CaCdBr4 (C2/m)
functional: PBE+D3(BJ)
mean spacing of the layers: 6.293 Å

As2SSe2 (Cm)
functional: PBE+D3(BJ)
mean spacing of the layers: 6.561 Å